[SCAN+rVV10] chalcopyrite CdGeAs2, at a pressure of 1 GPa (remark: doubtful: the gap is so narrow that the bands may be crossed or inverted): calculated band gap Eg = 0.03 eV; vs experimental value: CdGeAs2 (chalcopyrite, I-42d) at ambient pressure: band gap 0.53 eV (298 K)